Computed values

| Crystal | Space group | Method | Result |
|---|---|---|---|
| Ba2AmSnO6 | Fm-3m | r2SCAN | enthalpy of formation -2.77 eV per atom |
| Mn3FePt12 | P4/mmm | r2SCAN | net magnetization 1.17 μ_B/atom |
| TiIr3B4 | P6_3/m | r2SCAN | reflection dip wavelength λ_dip 460 nm; reflectivity at the bottom of the spectral dip 47 % |
| Ca2AlSn | P2_1/m | r2SCAN | mean net atomic charge of Ca from Bader analysis 1.36 e; mean net atomic charge of Al from Bader analysis -0.58 e; mean net atomic charge of Sn from Bader analysis -2.14 e |
| Fr2KScBr6 | Fm-3m | r²SCAN+SOC | spin-splitting energy ΔE (VB) 0.00 meV; valence-band spin-splitting constant 0.00 eV Å; conduction-electron spin splitting 0.00 meV; SOC-induced spin-splitting parameter α (conduction band) 0.00 eV Å |
| anti-B-sesquioxide-type Mg3N2 | - | r2SCAN | mean net atomic charge of Mg from Bader analysis 1.66 e; mean net atomic charge of N from Bader analysis -2.50 e |
| TaPd3Zn2 | P4/mmm | r2SCAN | density of states at the Fermi level 0.37 per eV per atom |
| Ba4AsPI2 | P2/m | r²SCAN+rVV10 | theoretical band-gap energy 1.39 eV |
| wurtz-stannite Ag2CdSnS4 | - | r²SCAN+rVV10 | occupation n_5p per Sn atom 2.0; occupation n_3p per S atom 4.9; occupied S 3p band centre relative to the VBM -3.06 eV |
| Rb3TlBr4 | I4/mmm | r²SCAN+rVV10 | energy spacing of the two uppermost valence bands 1.09 eV |
| Ca2SbS | R-3m | r²SCAN+rVV10 | small-sphere absorption in water over the 400–700 nm range 25 μm²/μm³; small-sphere absorption in water over the 700–1350 nm range 8.7 μm²/μm³ |
| W3Al | Cmcm | r2SCAN | Drude plasma frequency 3.24 eV; rms Fermi velocity ⟨v_F²⟩^(1/2) 4.92 ×10⁵ m/s; ρ_0 × λ 24.3 ×10⁻¹⁶ Ω m²; lowest free-carrier plasma energy 2.45 eV; highest plasma frequency ω_p in any direction 3.76 eV; resistivity × MFP along the best axis 17.2 ×10⁻¹⁶ Ω m² |